With DFT-r2SCAN, we obtain for an O atom (bonded to 2 In and 2 Zn; 3.53 Å from the defect) at interstitial H (charge +1; as a hydroxyl; nearest metals Zn at 2.5 Å, Zn at 2.6 Å, Zn at 2.6 Å, In at 2.7 Å and In at 3.2 Å) in a-InGaZnO4 at a low density of 5.24 g/cm³ (remark: not checked against measurements; a learned potential made the glass; includes a lasting rearrangement of the glass; without the cell's charged background, about 0.2 eV higher per unit of positive charge; with the core hole its sign may differ) an initial-state O 1s binding-energy shift (relative to its element's mean in the defect-free film) of 0.11 eV and an initial-state O 1s binding-energy shift (relative to the same atom without the defect) of 0.12 eV.